Computed values

r2SCAN+rVV10 predicts that bis(tert-butylimido)bis(dimethylamido)molybdenum adsorbed on a full inhibitor layer of 3-hexyne (bound by hexyne → C6H9* + ½ H2; 3.3 per nm²), less one molecule per cell, on bare Mo(110) (1.54 nm² cell) (remark: not checked against measurements) has a molecular adsorption energy (negative if bound) of -0.94 eV.

HSE06-D3(BJ)//r2SCAN+rVV10 gives bis(ethylcyclopentadienyl)ruthenium adsorbed on a full inhibitor layer of hexafluoroacetylacetone (enol) (bound by Hhfac + NH2* → C5HO2F6* + NH3; 1.7 per nm²) on amorphous Si3N4 with 4.3 NH2 and 4.3 NH per nm² (1.16 nm² cell) (remark: not checked against measurements; one patch of a glass that a learned potential made; the slab has a lower form) a molecular adsorption energy (negative if bound) of -0.58 eV.

rev-vdW-DF2//r2SCAN+rVV10 gives WF6 adsorbed on a full inhibitor layer of bis(dimethylamino)dimethylsilane (bound by SiMe2(NMe2)2 + H* → SiC4H12N* + C2H7N; 1.8 per nm²), less one molecule per cell, on amorphous Al2O3 with 7.2 OH per nm² (1.11 nm² cell) (remark: not checked against measurements; includes a rearrangement of the surface; one patch of a glass that a learned potential made; the slab has a lower form) a molecular adsorption energy (negative if bound) of -0.77 eV.

optB88-vdW//r2SCAN+rVV10 predicts that tricarbonyl(2,3-dimethylbutadiene)ruthenium adsorbed on a full inhibitor layer of pyridine (bound by pyridine → C5H4N* + ½ H2; 4.5 per nm²) on clean TiN(100) (surface cell area 1.78 nm²) (remark: not checked against measurements; its electronic state is in doubt) has a molecular adsorption energy (negative if bound) of -0.66 eV.

r2SCAN+rVV10 predicts that MoCl5 adsorbed on bare C54-TiSi2(001) (1.57 nm² cell) (remark: not checked against measurements; the slab has a lower form) has a molecular adsorption energy (negative if bound) of -7.48 eV.

ωB97M-V//r2SCAN+rVV10 predicts that dimethylbis(methylcyclopentadienyl)hafnium adsorbed on a full inhibitor layer of (dimethylamino)trimethylsilane (bound by SiMe3(NMe2) + H* → SiC3H9* + C2H7N; 2.5 per nm²) on OH-terminated amorphous HfO2 (6.7 OH nm⁻²) (surface cell area 1.19 nm²) (remark: not checked against measurements; one patch of a glass that a learned potential made) has a molecular adsorption energy (negative if bound) of -0.89 eV.

rev-vdW-DF2//r2SCAN+rVV10 gives H2 adsorbed on a full inhibitor layer of hexafluoroacetylacetone (enol) (bound by Hhfac + OH* → C5HO2F6* + H2O; 0.7 per nm²) on methylated a-SiO2 representing SiOCH, with surface densities of 2.8 nm⁻² for Si-CH3 and 1.4 nm⁻² for OH (surface cell area 1.45 nm²) (remark: r2SCAN+rVV10 missed its lab check on layers' densities and losses; one patch of a glass that a learned potential made; the slab may have a lower form) a molecular adsorption energy (negative if bound) of -0.06 eV.

rev-vdW-DF2//r2SCAN+rVV10 gives HfCl4 adsorbed on a full inhibitor layer of 2,2,6,6-tetramethyl-3,5-heptanedione (enol) (bound by Hthd → C11H19O2* + ½ H2; 1.3 per nm²), less one molecule per cell, on bare W(110) (1.48 nm² cell) (remark: not checked against measurements) a molecular adsorption energy (negative if bound) of -2.91 eV.

r2SCAN+rVV10 gives (dimethylamino)trimethylsilane adsorbed on (2×1)-reconstructed Si(100) with each dimer capped by one OH and one H (OH groups all on the same side of the row) (surface cell area 1.18 nm²) (remark: not checked against measurements) a molecular adsorption energy (negative if bound) of -0.81 eV.

r2SCAN+rVV10 gives pentakis(dimethylamido)tantalum adsorbed on a full inhibitor layer of acetic acid (bound by AcOH → C2H3O2* + ½ H2; 7.6 per nm²), less one molecule per cell, on clean (0001) surface of ruthenium (surface cell area 1.57 nm²) (remark: not checked against measurements) a molecular adsorption energy (negative if bound) of -0.62 eV.

RPBE//r2SCAN+rVV10 gives tricarbonyl(trimethylenemethane)ruthenium adsorbed on clean (111) surface of iridium (surface cell area 1.02 nm²) (remark: not checked against measurements; the adsorbed molecule has a nearly broken bond) a molecular adsorption energy (negative if bound) of -0.80 eV.

rev-vdW-DF2//r2SCAN+rVV10 gives pyridine adsorbed on amorphous WO3 with 4.1 OH per nm² (a model of tungsten's native oxide) (1.46 nm² cell) (remark: not checked against measurements; one patch of a glass that a learned potential made) a molecular adsorption energy (negative if bound) of -1.10 eV.

ωB97M-V//r2SCAN+rVV10 gives tetrakis(dimethylamido)hafnium adsorbed on a full inhibitor layer of butanethiol (bound by BuSH + OH* → C4H9S* + H2O; 3.1 per nm²), less one molecule per cell, on amorphous Ta2O5 with 4.7 OH per nm² (1.27 nm² cell) (remark: not checked against measurements; one patch of a glass that a learned potential made; the slab has a lower form) a molecular adsorption energy (negative if bound) of -1.90 eV.

r2SCAN+rVV10 predicts that tricarbonyl(trimethylenemethane)ruthenium adsorbed on a full inhibitor layer of methanesulfonic acid (bound by MeSO3H → CH3SO3* + ½ H2; 5.4 per nm²), less one molecule per cell, on clean (111) surface of copper (surface cell area 1.48 nm²) (remark: not checked against measurements; the reference layer relaxed to a lower form) has a molecular adsorption energy (negative if bound) of -0.63 eV.

r2SCAN+rVV10 predicts that MoOCl4 adsorbed on bare WC(0001), ending in W (surface cell area 0.88 nm²) (remark: not checked against measurements) has a molecular adsorption energy (negative if bound) of -3.82 eV.

r2SCAN+rVV10 predicts that bis(ethylcyclopentadienyl)ruthenium adsorbed on a full inhibitor layer of acetic acid (bound by AcOH + OH* → C2H3O2* + H2O; 4.1 per nm²), less one molecule per cell, on OH-terminated amorphous TiO2 (4.1 OH nm⁻²) (surface cell area 1.46 nm²) (remark: not checked against measurements; one patch of a glass that a learned potential made) has a molecular adsorption energy (negative if bound) of -1.11 eV.